DFT results

Crystal  Space group  Method  Result
Y₂Ni₁₆Al  R3m  DFT-r2SCAN  mean net atomic charge of Y from Bader analysis 1.76 e; mean net atomic charge of Ni from Bader analysis -0.34 e; mean net atomic charge of Al from Bader analysis 1.90 e
Ni₅RuPt₄  P4/mmm  DFT-r2SCAN  mean net atomic charge of Ni from Bader analysis 0.34 e; mean net atomic charge of Ru from Bader analysis -0.01 e; mean net atomic charge of Pt from Bader analysis -0.42 e